DFT results

| compound | case | functional | remark | result |
|---|---|---|---|---|
| Al(dmap)Cl adsorbed on Al/Cu-terminated θ-CuAl2(101) | dmap: 1-dimethylamino-2-propoxide | optB88-vdW//rev-vdW-DF2 | the same calculation in rev-vdW-DF2 missed its lab check | formation energy (against Al(s), CH4(g), H2O(g), NH3(g), HCl(g) and H2(g)) -0.10 eV |
| Ir(CH2CHCH2)(CH2CCH2) adsorbed on Si-terminated IrSi(011) (axes b < a < c) precovered with 15.3 Si per nm² | 1.57 nm² cell | RPBE//rev-vdW-DF2 | the same calculation in rev-vdW-DF2 missed its lab check on clean surfaces; the surface itself rearranges; the layer is metastable | formation energy (against Ir(s), CH4(g) and H2(g)) 6.14 eV |
| interstitial H near the interface of amorphous Al2O3 on amorphous InGaZnO4 | 5.2 Å into the amorphous Al2O3 from interface 2, bonded to 1 O at charge +1, bonded to 1 Al at charge -1, Fermi level at the VBM of amorphous InGaZnO4, against H2 molecules | DFT (r2SCAN) | one site in one model; its depth differs with its charge; not checked against measurements | formation energy (charge -1) 3.55 eV |
| Hf(CpH)(NH2) adsorbed on Hf/N-terminated HfN(100) | - | optB88-vdW//rev-vdW-DF2 | the same calculation in rev-vdW-DF2 missed its lab check | formation energy (against Hf(s), CH4(g), NH3(g) and H2(g)) 3.06 eV |
| SiCl₂N(CH₃)₂/NiSi(010) (Ni/Si-terminated, axis convention b < a < c) | - | r²SCAN+rVV10//rev-vdW-DF2 | the same calculation in rev-vdW-DF2 missed its lab check | formation energy (against CH4(g), NH3(g), SiH4(g), HCl(g) and H2(g)) -1.91 eV |
| atomic H adsorbed on Al-terminated RuAl(100) precovered with 1.9 chd per nm² | 1.61 nm² cell, chd: 1,3-cyclohexadiene | optB88-vdW//rev-vdW-DF2 | the same calculation in rev-vdW-DF2 missed its lab check on clean surfaces; the program warned about an electronic state | formation energy (against H2(g)) -0.19 eV |
| SiH3SiH2SiH2 adsorbed on Si-terminated tetragonal WSi2(112) precovered with 12.9 O per nm² | 1.24 nm² cell | r²SCAN+rVV10//rev-vdW-DF2 | the same calculation in rev-vdW-DF2 missed its lab check on clean surfaces; the surface itself rearranges; may include a further rebuilding of the surface | formation energy (against SiH4(g) and H2(g)) -0.44 eV; change in adsorption energy from the clean surface (positive if weaker) 0.67 eV |
| F at an interstitial site in amorphous In-Ga-Zn oxide (In:Ga:Zn = 5:1:6 at. ratio) | at a site where it rests at charge -1 as a fluoride ion, with F bonded to Ga at 2.02 Å, In at 2.33 Å, Zn at 2.45 Å, Fermi level at the conduction band minimum, against ½F2 | DFT (r2SCAN) | a learned potential made the glass; not checked against measurements; one site in one model; includes a lasting rearrangement of the glass | formation energy (charge -1) -3.16 eV |